First-principles data

crystal, case, theory, remark, standard ΔG at 25 °C [kJ mol⁻¹]
"the aqueous conversion of [Cr(SO4)(H2O)5]⁺ (octahedral, quartet, ligand bound by 1 sulfuryl O) to [Cr(SO4)(H2O)4]⁺ (octahedral, quartet, ligand bound by 2 sulfuryl O)", "balanced by liquid water; ligand, in any protonation state: sulfate", ωB97M-V/SMD//B3LYP-D4 with no outer waters, not checked against measurements, 5.9
"the aqueous conversion of [Ge(HPO4)(OH)3]⁻ (tetrahedral, singlet, ligand bound by 1 phosphoryl O, protonated at phosphoryl O) to [Ge(H2PO4)(OH)4]⁻ (trigonal bipyramidal, singlet, ligand bound by 1 phosphoryl O, protonated at phosphoryl O ×2)", "balanced by liquid water; ligand, in any protonation state: phosphate", r2SCAN-D4/SMD//B3LYP-D4 with no outer waters, not checked against measurements, -2.9